{"compound": "CdTe", "system": "H–P complex (Hᵢ–P(Te)), charge 0, atom: Cd with 1 P at 2.54 Å and 3 Te at 2.87 Å, 2.5 Å from the defect", "method": "HSE06 ΔSCF on r2SCAN geometries", "remark": "such values missed their lab check, which had only other elements", "core-level Cd 3d binding-energy shift (relative to the perfect crystal) [eV]": -0.18}